HSE06+BSE run on barium hexafluorostannate (BaSnF6) (Fm-3m, cubic), +1.6% biaxial strain in the (001) plane finished: E_B of the lowest-lying direct exciton = 3.381 eV, photon energy of the first optically allowed exciton resonance = 5.423 eV, RI at 589 nm (incl. excitons) = 1.416
LDA run on ordered Mg0.5Cd0.5Se (P-4m2, tetragonal), -3.6% biaxial strain in the (001) plane finished: calculated minimum direct energy gap = 1.468 eV